Computed values

We ran r2SCAN+rVV10 on an F atom (bonded to 3 Mo of the surface) of the adsorbed product of the step WF6 → WF5* + F* on adsorbate-free Mo(110) (coverage 0.89 per nm²) (remark: the product may have lower forms) and found that its shortest F(adsorbate)–Mo(surface) bond length is 2.13 angstrom, its maximum F–Mo bond distance to the substrate is 2.28 angstrom and its vertical distance above the highest heavy atom of the adsorbate-free surface is 1.5 angstrom.